First-principles data

Formula, System, Theory, Remark, Result
CH₂N* decomposition to CH₂* + N* on the mixed N–Ti termination of TiN(100), -, r2SCAN+rVV10//rev-vdW-DF2, not checked against measurements, ΔrE for separately adsorbed species 1.96 eV
W(110) with 3.5×10¹⁴ cm⁻² F adsorbed on the terrace, "etch step *WF3 + *F → WF4(g) (the W is an adatom, and takes F from the terrace), cell area 1.13 nm²", r2SCAN+rVV10, not checked against measurements; a structure isn't fully relaxed, ΔE to the separated products 5.25 eV; E_des(product) 5.00 eV
surface reaction CH₃C(CH)C(CH₂)CH₂* + O* ⟶ CH₃C(C)C(CH₂)CH₂* + OH* on the Ru(10-15) slab, -, RPBE//rev-vdW-DF2, not checked against measurements, ΔrE for separately adsorbed species -0.16 eV
Ir(111) with 1.0×10¹⁴ cm⁻² Cl adsorbed on the terrace, "etch step *IrCl2 + *Cl → IrCl3(g) (the Ir is an adatom, and takes Cl from the terrace), cell area 1.02 nm²", rev-vdW-DF2//r2SCAN+rVV10, not checked against measurements; the initial surface has a lower form, "E(adsorbed product, lowest form found) − E(reactant state) -0.03 eV"
"Si0.5Ge0.5(100)-(2×1), with one H on each dimer atom", "reaction Si-H* + PH3 → Si-PH2* + H2, 1.22 nm² cell", r2SCAN+rVV10, not checked against measurements; one random arrangement of the alloy, "reaction energy to the adsorbed products, relative to the separated reactants -0.31 eV; ΔE_rxn (separated reactants → separated products) -0.28 eV; energy of desorption of the volatile product 0.03 eV"
AlHF₂(ads) → AlF₂(ads) + H(ads) on the Mo(110) surface, -, r2SCAN+rVV10//rev-vdW-DF2, this method puts whole depositions too far uphill; a bond is so stretched that an adsorbate may be little more than its pieces, ΔrE for separately adsorbed species 0.00 eV
amorphous Si₃N₄ with surface densities of 4.3 NH₂ and 4.3 NH per nm², "reaction toluidine → C7H8N* + H* (by N-H scission, opening one of the surface's Si-N bonds; toluidine = p-toluidine), supercell area of 1.16 nm²", rev-vdW-DF2//r2SCAN+rVV10, not checked against measurements; its edge-sharing tetrahedra may be unusually reactive; one patch of a glass that a learned potential made; the slab has a lower form, "reaction energy to the adsorbed products, relative to the separated reactants -1.11 eV"
reaction Ru(dmbd)* → Ru(CH3C(CH2)C(CH2)CH2)* + H* on Ru/Si-terminated CsCl-type RuSi(110), "dmbd: 2,3-dimethylbutadiene", RPBE//rev-vdW-DF2, this method puts whole depositions too far uphill, ΔrE for separately adsorbed species 0.77 eV
reaction AlH(Cp)* → Al(Cp)* + H* on Al-terminated Al3Ti(110), -, r2SCAN+rVV10//rev-vdW-DF2, this method puts whole depositions too far uphill, ΔrE for separately adsorbed species -0.05 eV
cyclo[CH(SiH₃)CHCHCHCH]* decomposition to adsorbed cyclopentadienyl and SiH₃* over Si-terminated tetragonal MoSi₂(112), -, optB88-vdW//rev-vdW-DF2, not checked against measurements; the surface itself rearranges, ΔrE for separately adsorbed species -0.13 eV
CH₃NH₂_ads → CH₂NH₂_ads + H_ads on silicon-terminated tetragonal WSi₂(112), -, r2SCAN+rVV10//rev-vdW-DF2, not checked against measurements, ΔrE for separately adsorbed species -0.05 eV
dissociation of adsorbed CH₃CH(CH₂)CH₃ into adsorbed CH₃C(CH₂)CH₃ and H on the Al/Co-terminated CoAl(110) surface, -, optB88-vdW//rev-vdW-DF2, not checked against measurements, ΔrE for separately adsorbed species -0.54 eV
amorphous phase of SiO₂, "reaction Si-O + H2 → Si-H + H-O of one molecule with one Si-O bond, local geometry of one site selected for a low transition state: Si–O 1.65 Å, Si–O–Si 157°, 4 O nearest neighbours at the attacked Si, 2 Si at the leaving O", PBE0-D3(BJ) on r2SCAN+rVV10 geometries, the same calculation in r2SCAN+rVV10 missed its lab check on reaction energies; a learned potential made the glass, "energy of reaction from the separated gas molecule and glass, negative when energetically favored 0.15 eV"
"(2×1) Si(100) with H on every dimer atom, one each", "etch step (*Si)SiH3 + H(g) → *Si• + SiH4(g) (H• breaking the last Si-Si back bond; once the site has reacted with 2 H2), cell area 1.18 nm²", r2SCAN+rVV10, not checked against measurements, "ΔE_rxn (separated reactants → separated products) -1.41 eV; final-state energy before desorption, relative to the separated reactants -1.66 eV; E_des(product) 0.25 eV"
reaction Mo(N(CH3)2)(NH3)* → Mo(HN(CH3)2)(NH2)* on Mo/N-terminated β-Mo2N(001), -, rev-vdW-DF2, this method puts whole depositions too far uphill, ΔrE for separately adsorbed species -0.11 eV
porous organosilicate glass (SiCOH) with two methyl groups to three Si (modelled as Si27C18O45H54), "reaction Si-CH3 + HCl → Si-Cl + CH4 of one molecule with one Si-CH3 bond, at one 1.83 Å bond picked as typical, with the attacked Si bonded to 3 O and 1 C, and the leaving C to 3 H and 1 Si at angles of 110°, 110° and 112° to the bond", r2SCAN on r2SCAN+rVV10 geometries, the same calculation in r2SCAN+rVV10 missed its lab check on reaction energies; the glass is a bond-switching model, "reaction energy (relative to the gas-phase molecule and pristine glass, by-product in the gas phase, negative if exothermic) -1.02 eV"
elementary step AlH(CH₃)₂I(ads) + Cu(ads) → Al(CH₃)₂I(ads) + CuH(ads) on θ-CuAl₂(001) with Al termination, -, rev-vdW-DF2, this method puts whole depositions too far uphill; the surface itself rearranges, ΔrE for separately adsorbed species -0.07 eV
scission of surface-bound CCCCC into surface-bound CCC and C2 on Rh(111), -, RPBE//rev-vdW-DF2, not checked against measurements, ΔrE for separately adsorbed species 0.16 eV
the reaction SiH3SiH* → SiH3* + SiH* on Si-terminated Mo5Si3(110), -, RPBE//rev-vdW-DF2, not checked against measurements, ΔrE for separately adsorbed species -0.50 eV
the reaction SiH3N(C(CH3)(NCH(CH3)2))(CH(CH3)2)* → iPr-amd* + SiH3* on Ni-terminated δ-Ni2Si(100) (axes b < a < c), "iPr-amd: N,N'-diisopropylacetamidinate", rev-vdW-DF2, not checked against measurements, ΔrE for separately adsorbed species -0.60 eV
reaction Rh(CH2CHCH2)* → Rh* + CH2CHCH2* on Si-terminated MnP-type RhSi(011) (axes b < a < c), -, RPBE//rev-vdW-DF2, this method puts whole depositions too far uphill, ΔrE for separately adsorbed species 0.77 eV
hydroxylated (0001) surface of wurtzite ZnO with 5.6 bridging OH groups per nm², "reaction O-H* + HfCl4 → O-HfCl3* + HCl, supercell area of 1.08 nm²", optB88-vdW//r2SCAN+rVV10, not checked against measurements; other bonds change too; the polar slab has an unscreened field, "reaction energy to the adsorbed products, relative to the separated reactants -2.81 eV; ΔE_rxn (separated reactants → separated products) -2.05 eV; energy of desorption of the volatile product 0.77 eV"
amorphous phase of InGaZnO₄, "reaction Ga-O + H2 → Ga-H + H-O of one molecule with one Ga-O bond, at a representative 2.01 Å Ga–O bond, attacked Ga coordinated by 5 O, leaving O by 2 Ga and 2 Zn at 89°, 106° and 126° to the bond", PBE0-D3(BJ) on r2SCAN+rVV10 geometries, the same calculation in r2SCAN+rVV10 missed its lab check on reaction energies; a learned potential made the glass; other bonds change too; the search is unsure in glasses with a metal; reducing the cations instead may be far more favourable, "energy of reaction from the separated gas molecule and glass, negative when energetically favored 1.09 eV"
a-Al₂O₃ (7.2 OH/nm²), "reaction HfCp(OMe)3 → Hf(C5H5)(OMe)2* + OMe* (HfCp(OMe)3 = (cyclopentadienyl)trimethoxohafnium), supercell area of 1.11 nm²", HSE06-D3(BJ)//r2SCAN+rVV10, not checked against measurements; one patch of a glass that a learned potential made; the slab has a lower form, "reaction energy to the adsorbed products, relative to the separated reactants -1.64 eV"
dissociation of SiH₃OCH(CH₂N(CH₃)₂)(CH₃)* into dmap* and SiH₃* on the Ni(111) surface, dmap: 1-dimethylamino-2-propoxide, RPBE//rev-vdW-DF2, not checked against measurements, ΔrE for separately adsorbed species -0.54 eV
the reaction Rh(CH2CHCH2)3* + H* → Rh(CH2CHCH2)2* + CH3CHCH2* on Al/Rh-terminated RhAl(110), -, rev-vdW-DF2, this method puts whole depositions too far uphill, ΔrE for separately adsorbed species -2.32 eV
"N,N'-dimethylacetamidinate transfer from adsorbed Al(CH₃CH(CH₂)CH₃)(Me-amd) to the Al/Sc-terminated Al₃Sc(111) surface leaving adsorbed Al(CH₃CH(CH₂)CH₃)", "Me-amd: N,N'-dimethylacetamidinate", RPBE//rev-vdW-DF2, this method puts whole depositions too far uphill, ΔrE for separately adsorbed species 0.44 eV